Calculated properties

* Al(iPr-amd)(CH<sub>3</sub>)<sub>2</sub> adsorbed at the Al-terminated NiAl(100) surface, iPr-amd: N,N'-diisopropylacetamidinate: rev-vdW-DF2 (remark: this method missed its lab check on binding energies; some starts fell apart, so it may be short-lived) ΔG<sub>ads</sub> (harmonic approximation, 200 °C, 10 Pa) -0.52 eV, ΔG<sub>ads</sub> (harmonic approximation, 300 °C, 10 Pa) -0.16 eV, ΔG<sub>ads</sub> (harmonic approximation, 400 °C, 10 Pa) 0.20 eV